Calculations on Cs₃K₂AgSb₂ [#166] with PBEsol yield an arithmetic mean of the Voigt and Reuss shear moduli of 8.19 GPa, a VRH Young's modulus of 20.87 GPa, a second-order elastic constant C11 of 30.14 GPa, a second-order elastic constant C12 of 10.59 GPa and a second-order elastic constant C13 of 4.71 GPa.
Calculations on Ge₈SSe₆Te [#65] with PBEsol yield an arithmetic mean of the Voigt and Reuss shear moduli of 47.48 GPa, a VRH Young's modulus of 114.5 GPa, a Poisson's ratio from the Hill-averaged bulk and shear moduli of 0.206, an isotropic aggregate V_P of 4.699 km/s, an aggregate shear-wave velocity V_S of 2.859 km/s and a θ_D from elastic constants of 337.1 K.
Calculations on CsLi₂ScBr₆ [#148] with optB88-vdW yield an arithmetic mean of the Voigt and Reuss shear moduli of 8.56 GPa, a VRH Young's modulus of 22.19 GPa, a second-order elastic constant C11 of 36.34 GPa, a second-order elastic constant C12 of 12.33 GPa and a second-order elastic constant C13 of 9.79 GPa.
With SG4, we obtain for LiSr₂CuO₄ [#123] an arithmetic mean of the Voigt and Reuss shear moduli of 55.95 GPa, a VRH Young's modulus of 141.2 GPa, a second-order elastic constant C11 of 236.4 GPa, a second-order elastic constant C12 of 43.66 GPa and a second-order elastic constant C13 of 39.13 GPa.
With PET-OMAD-S (machine-learned potential), we obtain for W₂Ru₃Ag₃ [#38] an arithmetic mean of the Voigt and Reuss shear moduli of 85.56 GPa, a VRH Young's modulus of 224.7 GPa, a Poisson's ratio from the Hill-averaged bulk and shear moduli of 0.313, an isotropic aggregate V_P of 4.777 km/s, an aggregate shear-wave velocity V_S of 2.493 km/s and a θ_D from elastic constants of 336.8 K.
With PBEsol, we obtain for AlNbO4 [F-43m] an arithmetic mean of the Voigt and Reuss shear moduli of 20.52 GPa, a VRH Young's modulus of 57.47 GPa, a ΔE relative to C2/m of 115.3 meV atom⁻¹, a Poisson's ratio from the Hill-averaged bulk and shear moduli of 0.401 and an isotropic aggregate V_P of 7.586 km/s.
With PET-OMat-S (machine-learned potential), we obtain for V₃TiRh₂ [#99] an arithmetic mean of the Voigt and Reuss shear moduli of 56.07 GPa, a VRH Young's modulus of 152.9 GPa, a second-order elastic constant C11 of 240.1 GPa, a second-order elastic constant C12 of 188.4 GPa, a second-order elastic constant C13 of 138.3 GPa and a second-order elastic constant C33 of 272.8 GPa.
With Stillinger-Weber (force field), we obtain for Cd4SSeTe2 [Amm2] an arithmetic mean of the Voigt and Reuss shear moduli of 25.36 GPa, a VRH Young's modulus of 64.74 GPa, a highest Gamma-point phonon wavenumber of the calculated cell of 347.7 cm⁻¹, a Poisson's ratio from the Hill-averaged bulk and shear moduli of 0.276, an isotropic aggregate V_P of 3.809 km/s and an aggregate shear-wave velocity V_S of 2.117 km/s.
Calculations on ordered Cs₀.₂Rb₀.₈Cl [#71] with PBEsol yield an arithmetic mean of the Voigt and Reuss shear moduli of 7.92 GPa, a VRH Young's modulus of 20.40 GPa, a highest Gamma-point phonon wavenumber of the calculated cell of 149.6 cm⁻¹, a Poisson's ratio from the Hill-averaged bulk and shear moduli of 0.287, an isotropic aggregate V_P of 2.982 km/s and an aggregate shear-wave velocity V_S of 1.629 km/s.
With PET-OMat-S (machine-learned potential), we obtain for Zn₂Si [#225] an arithmetic mean of the Voigt and Reuss shear moduli of 15.76 GPa, a VRH Young's modulus of 43.95 GPa, a second-order elastic constant C11 of 84.18 GPa, a second-order elastic constant C12 of 61.52 GPa, a second-order elastic constant C44 of 19.66 GPa and a Poisson's ratio from the Hill-averaged bulk and shear moduli of 0.394.
Calculations on InGaAl₂Sb₂As₂ [#8] with MACE-MPA-0 (machine-learned potential) yield an arithmetic mean of the Voigt and Reuss shear moduli of 22.94 GPa, a VRH Young's modulus of 59.88 GPa, a highest Gamma-point phonon wavenumber of the calculated cell of 223.5 cm⁻¹, a Poisson's ratio from the Hill-averaged bulk and shear moduli of 0.305, an isotropic aggregate V_P of 3.739 km/s and an aggregate shear-wave velocity V_S of 1.981 km/s.
Calculations on TiTaMoAl [#216] with PBEsol yield an arithmetic mean of the Voigt and Reuss shear moduli of 54.04 GPa, a VRH Young's modulus of 147.6 GPa, a second-order elastic constant C11 of 222.7 GPa, a second-order elastic constant C12 of 163.7 GPa, a second-order elastic constant C44 of 80.98 GPa and a Poisson's ratio from the Hill-averaged bulk and shear moduli of 0.366.